Calculated properties

Q: What does r2SCAN+rVV10 give for a Cl atom (bonded to Al; accepting an H bond from O) of intact adsorbed AlCl on α-cristobalite SiO2(101) with 4.9 single silanols per nm² (coverage 0.61 per nm²) (remark: at best metastable, as a reacted form is lower)?
A: The Cl–Al bond length is 2.22 Å, the r(H···A) as hydrogen-bond acceptor from O–H is 2.37 Å and the Δz above the uppermost heavy atom of the adsorbate-free surface is 2.2 Å.